Relaxed structures from a DFT study of the aqueous oxidation of the Si-H bond of SiH2(NH2)-H (a cluster model of hydrogen-rich nitride or polysilazane) by H2O2; 3 further explicit waters, multistep oxidation

They can include metastable forms and fragments. Learned potentials proposed many of the starting structures.

The reactants' complex (13 H, 1 N, 5 O and 1 Si atoms, singlet), relaxed in B3LYP-D4 in a continuum of water:
20
pbc="F F F"
N -1.685 -0.111 1.58
Si -1.474 1.481 0.881
H -0.034 1.819 0.959
O -0.106 -1.982 0.384
O -0.733 -2.173 -0.899
O 2.519 -1.178 0.236
O 2.146 1.13 -1.157
O 0.037 -0.087 -2.408
H -1.414 -0.186 2.564
H -2.631 -0.493 1.497
H -2.251 2.545 1.57
H -1.914 1.408 -0.532
H -0.698 -1.29 0.835
H -0.408 -1.395 -1.439
H 1.582 -1.483 0.312
H 2.838 -1.109 1.148
H 2.349 0.35 -0.58
H 1.809 1.807 -0.55
H -0.709 0.533 -2.424
H 0.777 0.416 -1.98

The products' complex (13 H, 1 N, 5 O and 1 Si atoms, singlet), relaxed in B3LYP-D4 in a continuum of water:
20
pbc="F F F"
N -2.437 0.981 -0.4
Si -0.826 0.583 0.867
H 1.113 0.9 2.127
O 0.45 0.202 2.007
O -0.718 -0.25 -3.086
O 0.059 0.453 -0.555
O 2.642 -0.516 -0.49
O 1.899 -2.045 1.664
H -2.653 0.2 -1.027
H -2.277 1.802 -0.992
H -1.083 1.954 1.38
H -1.64 -0.575 1.309
H 1.341 -1.252 1.889
H 2.525 -2.136 2.398
H 0.995 0.145 -0.476
H -0.45 0.032 -2.178
H 2.79 -1.045 -1.289
H -0.97 0.571 -3.532
H -3.283 1.169 0.146
H 2.52 -1.172 0.238

An intermediate (13 H, 1 N, 5 O and 1 Si atoms, singlet), relaxed in B3LYP-D4 in a continuum of water:
20
pbc="F F F"
N -2.213 -0.091 -2.967
Si -1.057 -0.601 -1.271
H -0.217 -1.356 -2.234
O -0.679 0.404 2.417
O 0.231 -0.18 3.375
O 2.443 0.147 0.195
O 2.49 1.137 2.728
O -0.064 -0.935 0.176
H -2.586 -0.918 -3.444
H -1.669 0.43 -3.662
H -0.874 0.86 -1.116
H -2.299 -1.25 -0.783
H 2.361 2.098 2.71
H 1.072 0.332 3.211
H -0.48 -0.113 1.584
H 2.525 0.861 1.776
H 0.03 -1.875 0.396
H 2.469 0.801 -0.52
H -3.017 0.496 -2.723
H 1.534 -0.247 0.152

An intermediate (13 H, 1 N, 5 O and 1 Si atoms, singlet), relaxed in B3LYP-D4 in a continuum of water:
20
pbc="F F F"
N 0.605 -2.746 2.172
Si 0.86 -1.357 0.649
H 2.316 -1.607 0.782
O 1.793 0.902 -0.464
O 0.979 -0.261 -0.768
O -0.026 2.686 0.425
O -0.867 0.375 -2.631
O -2.085 2.44 -1.349
H 0.95 -3.675 1.91
H 1.106 -2.476 3.025
H 0.261 -0.365 1.575
H 0.005 -2.246 -0.181
H -0.195 0.104 -1.95
H -1.426 -0.406 -2.759
H 1.119 1.56 -0.131
H -0.362 2.405 1.29
H -1.704 1.696 -1.884
H -0.808 2.64 -0.183
H -0.38 -2.861 2.432
H -2.142 3.191 -1.959
